[DFT-PBEsol] Ni7PdCu4Sn4 (space group Pmmm, #47): calculated VBM–CBM gap = 0.00 eV
[hybrid DFT (HSE06)] SnGeC5Si (space group I-4, #82): calculated VBM–CBM gap = 1.78 eV
[HISS] PtNi3Al6 (space group P3m1, #156): calculated VBM–CBM gap = 0.00 eV
[LDA (VWN)] SnGeIn4Te8 (space group C2/m), sheet, 2 layers (remark: doubtful: the gap is so narrow that the bands may be crossed or inverted): calculated VBM–CBM gap = 0.04 eV
[DFT (r2SCAN)] Y2ScAlO6 (space group R-3, #148): calculated VBM–CBM gap = 4.99 eV
[hybrid DFT (HSE06)] KNaZnCdBiSb (space group Cm): calculated VBM–CBM gap = 0.00 eV
[r2SCAN+D4+SOC] Bi5Se8(001) surface (space group F-43m, #216), 11.9 Å thick layer: calculated VBM–CBM gap = 0.00 eV
[TPSSh] Pb6S2Te3Se (space group C2): calculated VBM–CBM gap = 0.91 eV
[hybrid DFT (HSE06)] LaZnAsN (space group R3m, #160): calculated VBM–CBM gap = 0.00 eV
[DFT-PBEsol] TiRuRhAl(110) surface (space group F-43m, #216), 6.4 Å thick layer: calculated VBM–CBM gap = 0.00 eV
[HISS] In3Ga2As4Sb (space group Cm, #8): calculated VBM–CBM gap = 0.81 eV
[r2SCAN+rVV10] Rh5NiIn6(001) surface (space group P2/m, #10), 6.8 Å thick layer: calculated VBM–CBM gap = 0.00 eV
[DFT-PBEsol] CoPt4Pd (space group P4/mmm), (110) surface, 7.7 Å film: calculated VBM–CBM gap = 0.00 eV
[PBEsol+DMFT] Cs2InCrI6 (space group Fm-3m, #225) (remark: not the ground state): calculated VBM–CBM gap = 0.48 eV
[DFT-PBEsol] BaMgZnGa2 (space group I-4m2, #119): calculated VBM–CBM gap = 0.00 eV
[r2SCAN+SOC] LaSeCl (space group Pnma), (100) surface, 7.5 Å film: calculated VBM–CBM gap = 1.99 eV